Computed values

GaAgSSe (Cc), (010)-oriented surface, 12.3 Å thick film by HSE06@PBE → electron affinity 4.14 eV
Pt4ScCa (F-43m), neutral calcium on the scandium site (Ca_Sc), 24 atoms per supercell, pure elements as reference by DFT (PBEsol) → defect formation energy -0.04 eV
Ti2CN (R-3m), (10-10)-oriented surface, 5.2 Å thick film by DFT (PBE) → calculated band gap 0.00 eV
Al2CdSc4Mg (R-3m), magnesium-site lithium (Li_Mg), substituted fraction x = 1/4 by DFT (r2SCAN) → substitution energy 0.17 eV